At the ωB97M-V//ωB97X-D3(BJ) level, gaseous PMe2(NCO) (name: (isocyanato)dimethylphosphine) (remark: not checked against measurements) shows a vertical ionization potential of 8.93 eV and an ionization energy (adiabatic) of 8.21 eV.